Simulation summary

Task: estimate the r2SCAN result for a neutral Al vacancy (VAl) in Ti<sub>3</sub>Al (No. 139) (36-atom cell, Ti-rich).
Answer: defect formation energy 2.49 eV

Q: What does HSE06 give for a neutral N interstitial in Nb3Mo3SnGe (R3) (32-atom cell, from the pure elements) (remark: doubtful: it includes the strain energy of another functional's geometry)?
A: The defect formation energy is 0.78 eV.